ordered Sn0.5Ge0.5Se in P3m1, substitutional Bi on the Ge site (site 2 of 3), 1 in 9 / DFT (LDA) (remark: doubtful: it includes the strain energy of another functional's geometry) / ΔE_sub: 0.29 eV
Sr-Mg-Pd compound SrMg4Pd2 in P42/mnm, substitutional Ni on the Pd site, 1 in 8 / hybrid DFT (HSE06) / ΔE_sub: 1.70 eV